According to DFT-PBEsol, AgCu<sub>3</sub>Nb<sub>6</sub> [#38] has a volume per atom of 15.8 A^3/atom.

At the TASK level, NiO<sub>2</sub> [#186] (biaxial ε<sub>∥</sub> = -1.5%, (0001) plane) shows a theoretical bandgap of 1.49 eV.